Calculated properties

crystal	space group	case	functional	remark	result
tungstenite (WS2)	#194	interstitial hydrogen, 2H polytype, at the measured lattice, charge 0, Cs symmetry, local vibrational mode: the highest of 4, mainly a stretch of S-H	r²SCAN	rough, as the stretch pulls hard on its neighbours	isotope shift of the harmonic wavenumber (D in place of the defect's H) -520.3 cm-1; harmonic H/D wavenumber ratio (D in place of the defect's H) 1.399; isotope shift of the harmonic wavenumber (³⁴S in place of ³²S at an S 1.43 Å from the defect's H) -1.1 cm-1
baddeleyite-type HfO2	-	boron dopant on a hafnium site, charge 0, C1 symmetry, local vibrational mode: the highest of 3, mainly a stretch of O-B	r²SCAN	its lab check passed, but had no case like this	isotope shift of the harmonic wavenumber (¹⁰B in place of ¹¹B at the defect's B) 46.6 cm-1; isotope shift of the harmonic wavenumber (¹⁸O in place of ¹⁶O at an O 1.36 Å from the defect's B) -12.6 cm-1
4H-SiC	#186	carbon on the silicon site adjacent to a phosphorus dopant on a silicon site, 4H polytype, charge +1, C1 symmetry, local vibrational mode: the 6th highest of 7, mostly of atoms other than the defect's C and P, in a phonon gap	r²SCAN	its lab check passed, but had no case like this	isotope shift of the harmonic wavenumber (¹³C in place of ¹²C at the defect's C) -2.3 cm-1; isotope shift of the harmonic wavenumber (¹³C in place of ¹²C at a C 1.68 Å from the defect's C) -11.6 cm-1
wurtzite AlN	P63mc	Si on Al's site next to a vacancy of Al, charge -1, C1 symmetry, local vibrational mode: the only one, mainly a stretch of N-Si	r²SCAN	-	isotope shift of the harmonic wavenumber (³⁰Si in place of ²⁸Si at the defect's Si) -6.9 cm-1; isotope shift of the harmonic wavenumber (¹⁵N in place of ¹⁴N at an N 1.68 Å from the defect's Si) -21.9 cm-1